TiRhIrIn (I-4m2) by DFT-r2SCAN → bulk modulus 213 GPa